First-principles data

Formula  Space group  Theory  Shear modulus [GPa]  E [GPa]
InGa7As8  F-43m  r²SCAN  44  109